At the DFT-r2SCAN level, tetragonal scandium palladium boride (ScPd5B) in P4/mmm, #123 shows an interband part of Im ε(ω) at a photon energy of 3 eV of 19 and an interband part of Im ε(ω) at a photon energy of 5 eV of 10.

According to DFT-r2SCAN, Au3GeSb in C2/m has a volume per atom of 22 A^3/atom.